Simulation summary

B20 GaPt(001) surface, t_film = 9.9 Å; PET-MAD-S 1.6 (machine-learned potential); surface energy σ: 1.19 J m⁻²
CrGeTe3, vanadium incorporated on the Cr sublattice in a sheet, 25% V-doped; DFT-HSE06; ionization potential (IP): 5.34 eV
LuSe2Tl (space group R-3m, no. 166), neutral missing Se atom, calculated in a cell of 28 atoms; DFT-r2SCAN; mean outward relaxation of the nearest neighbours around the defect: 0.155 Å; maximum atomic displacement in the host lattice: 0.416 Å
Sn2GeSiO8 (space group Cmm2), (010) surface, 9.6 Å film; MACE-MPA-0 (machine-learned potential); surface energy σ: 0.93 J m⁻²
silicon ditelluride (space group P-3m1, no. 164), ultrathin sheet, 5-layer-thick film; PBE+D3(BJ); work function: 4.73 eV
NbMo2 (space group P-3m1), (10-10) surface, 5.3 Å film; DFT-PBEsol (remark: doubtful: the cells may differ in a second way, such as a distortion that only some of them made, so their differences needn't come from the stated change); density of states N(E) averaged over approximately E_F ± 0.2 eV: 1.144 states/eV per atom
Ni2Sc (space group Fd-3m, no. 227), Ti incorporated on the Sc sublattice, 1 of 8 replaced; DFT-PBE; ΔE_sub: 0.60 eV
Al3In2N6Sc (space group P3m1, no. 156); PBE0; calculated bandgap energy: 2.44 eV
CN2NbTi2 (space group P3m1, no. 156); DFT-PBE; lattice parameter a: 3.064 Å; unit-cell parameter c: 7.519 Å
BiBrHgZn(11-20) surface (space group P3m1, no. 156), t_film = 7.0 Å; PET-OMat-S (machine-learned potential); surface energy σ: 0.07 J m⁻²
ordered LiTa0.5Nb0.5S3 (space group R3, no. 146); DFT-PBEsol; lattice parameter a: 6.154 Å; unit-cell parameter c: 17.43 Å
InN3Sc2 (space group I4/mmm, no. 139), Si incorporated on the N sublattice (next to 4 In and 2 Sc), 1 of 15 replaced; DFT-PBE; largest local spin magnetic moment μ_spin: 0.184 μ_B
chalcopyrite silver gallium selenide, Mn incorporated on the Ag sublattice, 1 of 8 replaced; DFT-r2SCAN (remark: doubtful: the moment doesn't fit the electron count, so bands are partly filled on this k-mesh); net μ_spin per cell: 4.815 μ_B; largest local spin magnetic moment μ_spin: 4.234 μ_B
GaSe, neutral Ga vacancy in a sheet, 36-atom cell; DFT-HSE06; calculated maximum bandgap in the neighbourhood of the Fermi energy: 1.528 eV; calculated gap between the highest occupied and lowest unoccupied levels: 0.000 eV; net μ_spin per cell: 1 μ_B; largest local spin magnetic moment μ_spin: 0.054 μ_B
ordered Sc0.25In0.25Al0.5N(11-20) surface (space group P3m1, no. 156), t_film = 6.6 Å; DFT (LDA); electron affinity χ: 3.65 eV
ordered GaAs0.5Sb0.5 (space group P3m1, no. 156), neutral native As interstitial, vs. pure elements, 36 atoms/cell; DFT-PBE (remark: doubtful: it includes the strain energy of another functional's geometry); defect formation energy: 2.45 eV
CoFeMn(11-20) surface (space group P3m1, no. 156), t_film = 6.1 Å; DFT-PBEsol (remark: doubtful); work function: 4.20 eV
In2Ga2AlP5 (space group Cm), (010) surface, 6.0 Å film; DFT-PBEsol; calculated minimum direct band gap: 0.787 eV
marcasite-type RuAs2 (space group Pnnm), (100) surface, 13.6 Å film; DFT-PBE; work function: 4.81 eV
ordered Zr0.5Ti0.5O2(100) surface (space group Pmma, no. 51), t_film = 5.8 Å; r2SCAN+D3(BJ); electron affinity χ: 4.05 eV
silver, neutral monovacancy, calculated in a cell of 27 atoms; DFT-PBEsol (remark: doubtful); density of states N(E) averaged over approximately E_F ± 0.4 eV: 0.337 states/eV per atom
Br8Li6V (space group I4/mmm, no. 139), S incorporated on the Br sublattice (6-fold site), 1 of 16 replaced; DFT (LDA); lattice parameter a: 7.489 Å; unit-cell parameter c: 10.64 Å; mean distance between the dopant and its 6 nearest neighbours: 2.366 Å; ΔV/V (per-atom volumes): -0.364 %
AlAsGa2Sb2(11-20) surface (space group P3m1, no. 156), t_film = 8.6 Å; revPBE; electron affinity χ: 3.64 eV
CoFe2MnNi2Pt2 (space group C2/m, no. 12); DFT-PBE; density ρ: 11.86 g/cm^3; mean distance to the closest neighbouring atom: 2.614 Å; lattice parameter a: 9.037 Å; b: 5.321 Å; unit-cell parameter c: 5.229 Å; β angle of the conventional unit cell: 125.2 °